| formula | system | functional | remark | Zn 2p3/2 chemical shift referenced to the substrate's own Zn 2p3/2 line [eV] | Zn 2p3/2 XPS shift due to initial-state effects, measured from the substrate's own peak [eV] | final-state component of the Zn 2p3/2 CLS (referenced to the substrate line) [eV] |
|---|---|---|---|---|---|---|
| bare wurtzite ZnO(10-10) | surface Zn atom (bonded to 2 O, and to 2 F of the adsorbate; 0.1 Å below the adsorbate-free surface's top heavy atom) beside reacted MoF6 (split into F5MoO (with O from the slab, on Zn) and F (on Zn)), coverage 0.75 per nm² | r2SCAN ΔSCF on r2SCAN+rVV10 geometries | its lab check passed, but had no case like this; other products may be lower | 0.94 | 0.50 | 0.44 |